RhCo2 [P4/nmm], (1 0 0) slab, 3.9 Å thick film by GGA-PBEsol → net spin moment 1.34 Bohr magnetons per atom
Zr5Fe4Co [P4/mmm], (101) surface, 9.2 Å film by GGA-PBEsol → net spin moment 0.37 Bohr magnetons per atom
Ti3MoCo2Si3 [Amm2], (0 1 0) slab, 5.4 Å thick film by PBEsol+SOC → net spin moment 0.14 Bohr magnetons per atom
BaSrCrO4 [P21/m], (010) surface, 8.7 Å film by r²SCAN+rVV10 → net spin moment 0.29 Bohr magnetons per atom